DFT results

tetragonal Pb₂MgSeTe₂(110) surface (space group I4mm), thickness t = 12.6 Å; DFT (PBEsol); ionization potential (IP): 4.55 eV
tetragonal SnO, free-standing 2D crystal, 4-layer slab; r2SCAN meta-GGA; ionization potential (IP): 4.33 eV; vs lab value: SnO (P4/nmm): ionisation energy 4.65 eV (film, p-type, measured in air, photoelectron spectroscopy in air)
tetragonal NaCuSe(100) surface (space group P4/nmm), thickness t = 8.1 Å; revPBE; ionization potential (IP): 3.23 eV
trigonal SnO₂(0001) surface (space group P3₂21), thickness t = 10.4 Å; r2SCAN+rVV10; ionization potential (IP): 7.49 eV; vs lab value: SnO2 (P42/mnm): ionisation energy 8.6 eV